DFT results

* Co3CuNi4 in Cm: PET-OMat-S (machine-learned potential) volume 11 Å³/atom
* UIrSb in F4̄3m, #216: HSE06 volume 23 Å³/atom
* CaNiF₆ in R3̄, #148, (112̄0)-plane biaxial strain: +2.4%: HSE06 volume 14 Å³/atom
* Sc4SbTe3 in Pmm2: r2SCAN+D3(BJ)-ATM volume 25 Å³/atom